Calculated properties

compound	symmetry	case	method	remark	result
alpha-nickel(II) molybdate	-	Al_Ni defect (site 1 of 2), 1 in 4	PBEsol	-	net spin magnetic moment per cell 5 μB; maximum local spin moment 1.425 μB
RbKAuP	Amm2	C substituting for P (4-fold site), 1 in 8	r2SCAN	-	net spin magnetic moment per cell 1 μB; maximum local spin moment 0.372 μB
Y₃Sc₄N₇	Imm2	Si_N defect (site 3 of 7), 1 in 14	TM	doubtful	net spin magnetic moment per cell 0.270 μB; maximum local spin moment 0.048 μB
Ba₄NiO₆	R3̄c	Niᵢ (q = 0) defect, 44-atom cell	r2SCAN	-	net spin magnetic moment per cell 4 μB; maximum local spin moment 1.366 μB
YTiSi₂O₇	C2	V_Si (q = 0) defect, 33-atom cell	PBEsol+U	-	net spin magnetic moment per cell 1 μB; maximum local spin moment 0.581 μB
Tl₂ReCl₆	Fm3̄m	Pb_Tl defect, 1 in 8	BLYP	not the ground state	net spin magnetic moment per cell 11 μB; maximum local spin moment 2.131 μB
rock-salt PbSe	Fm-3m	Ti substituting for Pb, 1 in 16	PBEsol	doubtful: the moment doesn't fit the electron count, so bands are partly filled on this k-mesh	net spin magnetic moment per cell 1 μB; maximum local spin moment 0.929 μB
RbScIn2Cl6	R3	Pb substituting for In (site 2 of 2), 1 in 6	LDA	-	net spin magnetic moment per cell 1 μB; maximum local spin moment 0.308 μB
Rb3NaRu2O8	P-3m1	neutral O vacancy (2-fold site), 42-atom cell	r²SCAN+D3(BJ)-ATM	-	net spin magnetic moment per cell 12 μB; maximum local spin moment 1.012 μB
Ba₂ZrTiO₆	Fm3̄m	Ga_Ti defect, 1 in 4	PBEsol	doubtful	net spin magnetic moment per cell 0.291 μB; maximum local spin moment 0.026 μB
RbAgSe3	C2/c	Sb substituting for Se (4-fold site), 1 in 18	r2SCAN	-	net spin magnetic moment per cell 1 μB; maximum local spin moment 0.292 μB
cotunnite hafnium(IV) oxide	Pnma	Ca_Hf defect, 1 in 16	r2SCAN	-	net spin magnetic moment per cell 2 μB; maximum local spin moment 0.445 μB
full-Heusler Co₂FeSi	-	Ru_Co defect, 1 in 16	LDA	doubtful	net spin magnetic moment per cell 38.08 μB
In₅Ga₃Te₄Se₄	P3m1	P_Se defect (site 2 of 4), 1 in 12	rVV10	doubtful	net spin magnetic moment per cell 0.333 μB; maximum local spin moment 0.068 μB
RbAgO₂	C2/c	P_O defect, 1 in 16	r²SCAN+D4	-	net spin magnetic moment per cell 1 μB; maximum local spin moment 0.457 μB
CaRuO₄	I4₁/amd	Caᵢ (q = 0) defect, 48-atom cell	r2SCAN	-	net spin magnetic moment per cell 0.000 μB; maximum local spin moment 0.884 μB
orthorhombic CaZrO3	Pnma	Ta substituting for Ca, 25% Ta	GAM	-	net spin magnetic moment per cell 0.958 μB; maximum local spin moment 0.435 μB
alpha-phosphorus(V) nitride	C2/c	Ge_P defect (site 1 of 2), 1 in 12	HLE17	-	net spin magnetic moment per cell 1 μB; maximum local spin moment 0.260 μB
hexagonal dilithium peroxide	P6₃/mmc	Hf_Li defect (site 2 of 2), 1 in 16	MVS	-	net spin magnetic moment per cell 3 μB; maximum local spin moment 0.397 μB
Ti4AlN3	P63/mmc	Mn substituting for Ti (3-fold site), 12.5% Mn	WC	doubtful: the moment doesn't fit the electron count, so bands are partly filled on this k-mesh	net spin magnetic moment per cell 0.736 μB; maximum local spin moment 0.697 μB
MnB2GeO6	R-3	Si substituting for B, 1 in 8	PBEsol	-	net spin magnetic moment per cell 19 μB; maximum local spin moment 4.215 μB
Gd2Nb2PO7	P1	close pair	PBEsol+U	-	net spin magnetic moment per cell 28 μB; maximum local spin moment 6.853 μB
Sc₇AlN₈	P2/m	V_Sc (q = 0) defect (site 3 of 5), 32-atom cell	r2SCAN	doubtful: the moment doesn't fit the electron count, so bands are partly filled on this k-mesh	net spin magnetic moment per cell 2.521 μB; maximum local spin moment 0.378 μB
AgCd2AlTe4	I-42m	Bi substituting for Te, 1 in 16	PBEsol	doubtful	net spin magnetic moment per cell 0.138 μB; maximum local spin moment 0.030 μB
MgBeZn₂O₄	I4̄2m	Au_Mg defect, 1 in 4	PBEsol+SOC	doubtful	net spin magnetic moment per cell 0.102 μB; maximum local spin moment 0.038 μB
tetragonal SrTiO3	I4/mcm	Ir substituting for Ti, 1 in 8	TM	-	net spin magnetic moment per cell 1 μB; maximum local spin moment 0.588 μB
Sr₃CaFe₄O₁₂	Amm2	K_Sr defect (site 3 of 3), 1 in 6	OFR2	doubtful	net spin magnetic moment per cell 25.84 μB
K₇TaAs₄	Pmn2₁	V_K (q = 0) defect (9-fold site), 24-atom cell	r2SCAN	-	net spin magnetic moment per cell 1 μB; maximum local spin moment 0.181 μB
CsCdVCl₆	P312	Hᵢ (q = 0) defect, 27-atom cell	PBEsol	-	net spin magnetic moment per cell 7 μB; maximum local spin moment 2.045 μB
L12 FePd₃	-	Pb_Pd defect, 1 in 24	PBEsol	doubtful	net spin magnetic moment per cell 33 μB
barium dibromide	P31m	Hᵢ (q = 0) defect, 27-atom cell	r2SCAN	-	net spin magnetic moment per cell 1 μB; maximum local spin moment 0.264 μB
wurtzite zinc monosulfide	P6₃mc	Re_Zn defect, 1 in 24	r²SCAN+D3(BJ)	-	net spin magnetic moment per cell 1 μB; maximum local spin moment 0.457 μB